Simulation summary

crystal  space group  theory  result
Ga4SnS7  Pmn21  r²SCAN  second-order elastic constant C44 15.7 GPa; second-order elastic constant C55 20.7 GPa; second-order elastic constant C66 16.2 GPa
L12 ZrPt3  Pm-3m  r²SCAN  second-order elastic constant C11 360 GPa; second-order elastic constant C12 183 GPa; second-order elastic constant C44 129 GPa
Nb2O(PO4)2  Cmce, no. 64  r²SCAN  second-order elastic constant C11 287 GPa; second-order elastic constant C12 57.7 GPa; second-order elastic constant C13 73.6 GPa; second-order elastic constant C22 313 GPa; second-order elastic constant C23 167 GPa; second-order elastic constant C33 321 GPa
Ca3AlSb3  Pnma, no. 62  r²SCAN+rVV10  second-order elastic constant C11 75.2 GPa; second-order elastic constant C12 31.2 GPa; second-order elastic constant C13 24.2 GPa; second-order elastic constant C22 91.4 GPa; second-order elastic constant C23 22.4 GPa; second-order elastic constant C33 67.9 GPa
LaYIn6  P4/mmm, no. 123  r²SCAN  second-order elastic constant C11 92.9 GPa; second-order elastic constant C12 39.4 GPa; second-order elastic constant C13 39.8 GPa; second-order elastic constant C33 93.7 GPa; second-order elastic constant C44 31.6 GPa; second-order elastic constant C66 29.8 GPa
Ba2LaMnSe5  Cmc2_1, no. 36  r²SCAN+rVV10  second-order elastic constant C11 82.0 GPa; second-order elastic constant C12 32.0 GPa; second-order elastic constant C13 32.3 GPa; second-order elastic constant C22 46.4 GPa; second-order elastic constant C23 31.3 GPa; second-order elastic constant C33 49.6 GPa
SrScZn17  R3m, no. 160  r²SCAN  second-order elastic constant C11 155 GPa; second-order elastic constant C12 56.4 GPa; second-order elastic constant C13 44.6 GPa; second-order elastic constant C33 172 GPa; second-order elastic constant C44 50.1 GPa; second-order elastic constant C14 -2.7 GPa
LiSr3NbO6  R-3c  r²SCAN  second-order elastic constant C11 187 GPa; second-order elastic constant C12 81.7 GPa; second-order elastic constant C13 48.3 GPa; second-order elastic constant C33 185 GPa; second-order elastic constant C44 44.0 GPa; second-order elastic constant C14 -5.8 GPa
Ag2SnAsTe4  P2/m, no. 10  r²SCAN+rVV10  second-order elastic constant C46 12.3 GPa
VNiPt4  Cmmm, no. 65  r²SCAN  second-order elastic constant C11 334 GPa; second-order elastic constant C12 192 GPa; second-order elastic constant C13 224 GPa; second-order elastic constant C22 348 GPa; second-order elastic constant C23 195 GPa; second-order elastic constant C33 355 GPa
Ag2ZnGeTe4  I-42m  r²SCAN+rVV10  second-order elastic constant C11 59.3 GPa; second-order elastic constant C12 41.5 GPa; second-order elastic constant C13 42.4 GPa; second-order elastic constant C33 65.8 GPa; second-order elastic constant C44 20.5 GPa; second-order elastic constant C66 21.7 GPa
calcioaravaipaite (Ca2PbAlF9)  -  r²SCAN+rVV10  second-order elastic constant C11 117 GPa; second-order elastic constant C12 45.4 GPa; second-order elastic constant C13 41.9 GPa; second-order elastic constant C22 117 GPa; second-order elastic constant C23 41.4 GPa; second-order elastic constant C33 143 GPa
spinel Cu2GeO4  I41/amd  r²SCAN  second-order elastic constant C11 350 GPa; second-order elastic constant C12 127 GPa; second-order elastic constant C13 74.0 GPa; second-order elastic constant C33 69.5 GPa; second-order elastic constant C44 44.4 GPa; second-order elastic constant C66 68.1 GPa
BaAuAlGe2  I4mm, no. 107  r²SCAN  second-order elastic constant C11 108 GPa; second-order elastic constant C12 48.2 GPa; second-order elastic constant C13 51.5 GPa; second-order elastic constant C33 107 GPa; second-order elastic constant C44 49.0 GPa; second-order elastic constant C66 32.4 GPa
MgCd  Pmma  r²SCAN  second-order elastic constant C11 85.6 GPa; second-order elastic constant C12 34.7 GPa; second-order elastic constant C13 34.8 GPa; second-order elastic constant C22 84.0 GPa; second-order elastic constant C23 30.2 GPa; second-order elastic constant C33 90.1 GPa
Ag2In8Ga  C2/m, no. 12  r²SCAN  second-order elastic constant C44 12.1 GPa; second-order elastic constant C55 8.9 GPa; second-order elastic constant C66 18.9 GPa; second-order elastic constant C15 -2.2 GPa; second-order elastic constant C25 3.2 GPa; second-order elastic constant C35 -0.2 GPa
Sr2LaNbO6  P2_1/c, no. 14  r²SCAN  second-order elastic constant C11 200 GPa; second-order elastic constant C12 113 GPa; second-order elastic constant C13 85.0 GPa; second-order elastic constant C22 217 GPa; second-order elastic constant C23 80.0 GPa; second-order elastic constant C33 219 GPa
ScZrTe4  P2/m  r²SCAN+rVV10  second-order elastic constant C46 -3.9 GPa
Ba3Mg4Au4  Immm, no. 71  r²SCAN  second-order elastic constant C44 12.9 GPa; second-order elastic constant C55 14.4 GPa; second-order elastic constant C66 34.4 GPa
Y4SnSb2Se  P2/m, no. 10  r²SCAN+rVV10  second-order elastic constant C11 116 GPa; second-order elastic constant C12 35.8 GPa; second-order elastic constant C13 46.3 GPa; second-order elastic constant C22 109 GPa; second-order elastic constant C23 49.7 GPa; second-order elastic constant C33 102 GPa
Sr3MgV2O9  P-3m1  r²SCAN  second-order elastic constant C11 293 GPa; second-order elastic constant C12 90.1 GPa; second-order elastic constant C13 76.3 GPa; second-order elastic constant C33 285 GPa; second-order elastic constant C44 90.8 GPa; second-order elastic constant C14 12.8 GPa
Ag4TeO5  C2/c  r²SCAN  second-order elastic constant C44 12.1 GPa; second-order elastic constant C55 15.9 GPa; second-order elastic constant C66 7.1 GPa; second-order elastic constant C15 5.5 GPa; second-order elastic constant C25 -3.4 GPa; second-order elastic constant C35 -3.6 GPa
CH5NaO6P2  P21/c  r²SCAN+rVV10  second-order elastic constant C46 -0.2 GPa
alpha-gadolinium metaborate  -  r²SCAN  second-order elastic constant C11 204 GPa; second-order elastic constant C12 64.9 GPa; second-order elastic constant C13 116 GPa; second-order elastic constant C22 223 GPa; second-order elastic constant C23 130 GPa; second-order elastic constant C33 233 GPa